First-principles data

We ran r2SCAN+rVV10 on the (010) face of monoclinic RbLa4InTe4 in No. 12 and found that its surface energy is 0.72 J/m².

When the (100) face of monoclinic CuV2O6 in No. 14 is calculated with r2SCAN meta-GGA, the surface energy is 0.65 J/m².